Q: What does r²SCAN-D4//ωB97X-D3(BJ) give for the gas-phase dissociation Hf(CH2tBu)Cl3 → Hf(CH2tBu)Cl2 + Cl (remark: not checked against measurements)?
A: The bond dissociation energy at 0 K is 5.39 eV.

Task: estimate the ωB97M-V//ωB97X-D3(BJ) result for the gas-phase dissociation SnH(OMe)2 → Sn(OMe)2 + H (remark: not checked against measurements).
Answer: bond dissociation energy at 0 K 0.91 eV

Task: estimate the B2GP-PLYP-D3(BJ)//ωB97X-D3(BJ) result for the gas-phase dissociation GaMe2 → GaMe + CH3 (remark: not checked against measurements).
Answer: bond dissociation energy at 0 K 1.38 eV

Task: estimate the PBE0-D3(BJ)//ωB97X-D3(BJ) result for the gas-phase dissociation Rh(C5Me5)(CO) → Rh(CO) + C5Me5 (remark: not checked against measurements; a ground state's spin is unsure).
Answer: bond dissociation energy at 0 K 2.83 eV

Task: estimate the B2GP-PLYP-D3(BJ)//ωB97X-D3(BJ) result for the loss of CO from Ru(C₂H₄)(CO)₃ to give Ru(C₂H₄)(CO)₂ in the gas phase (remark: not checked against measurements).
Answer: bond dissociation energy at 0 K 1.69 eV

Task: estimate the B2GP-PLYP-D3(BJ)//ωB97X-D3(BJ) result for the gas-phase dissociation ZrH2F2 → ZrHF2 + H (remark: not checked against measurements).
Answer: bond dissociation energy at 0 K 3.06 eV

Q: What does B2GP-PLYP-D3(BJ)//ωB97X-D3(BJ) give for F atom loss from gaseous WSF₂ to form WSF (remark: not checked against measurements)?
A: The bond dissociation energy at 0 K is 6.18 eV.

Q: What does B2GP-PLYP-D3(BJ)//ωB97X-D3(BJ) give for the gas-phase dissociation HfMe(OMe) → HfMe + OCH3 (remark: not checked against measurements)?
A: The bond dissociation energy at 0 K is 5.29 eV.

Task: estimate the CCSD(T)//ωB97X-D3(BJ) result for the gas-phase dissociation TaS2 → TaS + S (remark: not checked against measurements; a ground state's spin is unsure).
Answer: bond dissociation energy at 0 K 5.15 eV

Q: What does PBE0-D3(BJ)//ωB97X-D3(BJ) give for the gas-phase dissociation SiCl4(NHMe2) → SiCl3(NHMe2) + Cl (remark: not checked against measurements)?
A: The bond dissociation energy at 0 K is 4.09 eV.

Task: estimate the PBE0-D3(BJ)//ωB97X-D3(BJ) result for Cl atom loss from gaseous CHClBr to form CHBr (remark: not checked against measurements; a ground state's spin is unsure).
Answer: bond dissociation energy at 0 K 3.94 eV

Q: What does CCSD(T)//ωB97X-D3(BJ) give for the gas-phase dissociation MeSO3H → CH3SO2 + OH (parent molecule: methanesulfonic acid) (remark: not checked against measurements)?
A: The bond dissociation energy at 0 K is 3.79 eV.

Q: What does CCSD(T)//ωB97X-D3(BJ) give for Cl atom loss from gaseous AgCl(PH₃) to form Ag(PH₃) (remark: not checked against measurements)?
A: The bond dissociation energy at 0 K is 4.31 eV.

Task: estimate the B2GP-PLYP-D3(BJ)//ωB97X-D3(BJ) result for the gas-phase dissociation SiF2ClBr → SiFClBr + F (remark: not checked against measurements).
Answer: bond dissociation energy at 0 K 6.61 eV

Q: What does PBE0-D3(BJ)//ωB97X-D3(BJ) give for the gas-phase dissociation Ir(allyl)2 → Ir(allyl) + allyl (remark: not checked against measurements)?
A: The bond dissociation energy at 0 K is 3.64 eV.

Q: What does r²SCAN-D4//ωB97X-D3(BJ) give for the loss of OH from As(OH)₂ to give As(OH) in the gas phase (remark: not checked against measurements)?
A: The bond dissociation energy at 0 K is 3.48 eV.

Q: What does PBE0-D3(BJ)//ωB97X-D3(BJ) give for H atom loss from gaseous AsH₂(SiH₃) to form AsH(SiH₃) (remark: not checked against measurements)?
A: The bond dissociation energy at 0 K is 3.01 eV.

Task: estimate the B2GP-PLYP-D3(BJ)//ωB97X-D3(BJ) result for Cl atom loss from gaseous CHClBrI to form CHBrI (remark: not checked against measurements).
Answer: bond dissociation energy at 0 K 3.09 eV

Task: estimate the B2GP-PLYP-D3(BJ)//ωB97X-D3(BJ) result for the gas-phase dissociation Ru(Me-amd)(CO) → Ru(CO) + Me-amd (Me-amd: N,N'-dimethylacetamidinato) (remark: not checked against measurements).
Answer: bond dissociation energy at 0 K 3.63 eV

Q: What does PBE0-D3(BJ)//ωB97X-D3(BJ) give for Br atom loss from gaseous SiCl₃Br to form SiCl₃ (remark: not checked against measurements)?
A: The bond dissociation energy at 0 K is 3.83 eV.

Q: What does PBE0-D3(BJ)//ωB97X-D3(BJ) give for the gas-phase dissociation GaMe(vinyl) → GaMe + C2H3 (remark: not checked against measurements)?
A: The bond dissociation energy at 0 K is 1.78 eV.

Task: estimate the B2GP-PLYP-D3(BJ)//ωB97X-D3(BJ) result for the gas-phase dissociation BMe2(PH3) → BMe(PH3) + CH3 (remark: not checked against measurements; a ground state's spin is unsure).
Answer: bond dissociation energy at 0 K 3.88 eV

Task: estimate the B2GP-PLYP-D3(BJ)//ωB97X-D3(BJ) result for H atom loss from gaseous Si₂H₅Cl to form SiH₃SiHCl (parent molecule: chlorodisilane) (remark: not checked against measurements).
Answer: bond dissociation energy at 0 K 3.67 eV

Q: What does PBE0-D3(BJ)//ωB97X-D3(BJ) give for F atom loss from gaseous CHF₂CF₂ to form CHF₂CF (parent molecule: 1,1,2,2-tetrafluoroethyl radical) (remark: not checked against measurements)?
A: The bond dissociation energy at 0 K is 5.01 eV.

Q: What does B2GP-PLYP-D3(BJ)//ωB97X-D3(BJ) give for F atom loss from gaseous SiHF₂I to form SiHFI (remark: not checked against measurements)?
A: The bond dissociation energy at 0 K is 6.60 eV.

Q: What does CCSD(T)//ωB97X-D3(BJ) give for B(CO)(g) dissociating to B(g) and CO(g) (remark: not checked against measurements)?
A: The bond dissociation energy at 0 K is 0.74 eV.

Task: estimate the r²SCAN-D4//ωB97X-D3(BJ) result for the gas-phase dissociation SiEt2 → SiEt + C2H5 (remark: not checked against measurements).
Answer: bond dissociation energy at 0 K 2.70 eV

Q: What does CCSD(T)//ωB97X-D3(BJ) give for the gas-phase dissociation ZnEt(OH) → ZnEt + OH (remark: not checked against measurements)?
A: The bond dissociation energy at 0 K is 4.45 eV.

Q: What does B2GP-PLYP-D3(BJ)//ωB97X-D3(BJ) give for the gas-phase dissociation Co(SiCl3)(CO)2 → Co(SiCl3)(CO) + CO (remark: not checked against measurements; a ground state's spin is unsure)?
A: The bond dissociation energy at 0 K is 0.94 eV.

Q: What does CCSD(T)//ωB97X-D3(BJ) give for the gas-phase dissociation O2 → O + O (parent molecule: oxygen) (remark: not checked against measurements)?
A: The bond dissociation energy at 0 K is 5.00 eV.

Q: What does PBE0-D3(BJ)//ωB97X-D3(BJ) give for the gas-phase dissociation CuH(hfac) → CuH + hfac (hfac: hexafluoroacetylacetonato) (remark: not checked against measurements)?
A: The bond dissociation energy at 0 K is 2.84 eV.

Q: What does ωB97M-V//ωB97X-D3(BJ) give for the gas-phase dissociation Si(iPr)F2 → Si(iPr)F + F (remark: not checked against measurements)?
A: The bond dissociation energy at 0 K is 5.07 eV.